formula & symmetry & system & method & remark & result \\
\hline
Fe5Pt6Ni & Cmmm & point defect Vac_Fe^× (site 1 of 3), supercell of 36 atoms & HSE12s & - & density of states within about 0.4 eV of the Fermi level 0.275 states/eV per atom; spin polarisation near the Fermi level -28.13 %; net spin moment of the cell 60.2 μB; largest spin moment on one atom 3.884 μB \\
CoMnS3 & P21/m & (100) surface, 11.3 Å thick film & PBEsol+DMFT & - & largest lasting moment of a d shell in the paramagnet 3.007 μB; largest instantaneous moment of a d shell 3.290 μB \\
SrPdCuGe2 & I-4m2 & (100) surface, 6.5 Å thick film & DFT-PBEsol & - & surface energy 1.10 J/m² \\
NaNiO6I & P312 & (11-20) surface, 7.4 Å thick film & hybrid DFT (HSE06) & - & surface energy 0.92 J/m² \\
TaRhCu2 & I-4m2 & - & hybrid DFT (HSE06) & - & density of states within about 0.4 eV of the Fermi level 0.461 states/eV per atom \\
Mg3CdPt6Si2 & R3m & - & DFT-PBEsol & - & energy of formation -0.74 eV per atom \\
ordered Cu3In0.5Ga0.5 & P-6m2 & point defect Pd_Cu (site 1 of 2), sublattice concentration 1/36 & hybrid DFT (HSE06) & doubtful: it includes the strain energy of another functional's geometry & substitution energy -1.09 eV \\
Ta5NbMo6 & Immm & - & DFT (r2SCAN) & - & energy of formation -0.19 eV per atom \\
Zr3CoAl3Sn2 & P31m & point defect Co_Sn^×, supercell of 27 atoms & DFT-PBEsol & doubtful: the cells may be in different spin or electronic states, so their differences needn't come from the stated change & density of states within about 0.4 eV of the Fermi level 0.642 states/eV per atom \\
Sc3Ni2Cu3 & P-62m & - & DFT-PBEsol & - & volume 15.2 Å³ per atom \\
RhPt4Cu7 & P-3m1 & - & MS1 & - & density of states within about 0.4 eV of the Fermi level 0.565 states/eV per atom \\
Ag6Cu & I4/mmm & point defect Au_Ag (site 1 of 3), sublattice concentration 1/30 & r2SCAN+SOC & doubtful: it includes the strain energy of another functional's geometry & substitution energy -0.23 eV \\
MoRhP & Pnma & - & SevenNet-0 (machine-learned potential) & - & volume 14.0 Å³ per atom \\
Pd3Cu7 & P-1 & point defect Zn_Pd (next to 12 Cu), sublattice concentration 1/9 & r2SCAN+rVV10 & - & density of states within about 0.4 eV of the Fermi level 0.310 states/eV per atom \\
PtPd12Bi3 & P4/mmm & point defect Pt_Pd^× (site 3 of 5), supercell size: 32 atoms, reference: pure elements & MS0 & doubtful: it includes the strain energy of another functional's geometry & defect formation energy 0.41 eV \\
BeCu2Br4 & I-42m & (100) surface, 8.4 Å thick film & SCAN+rVV10 & - & ionization potential 5.80 eV \\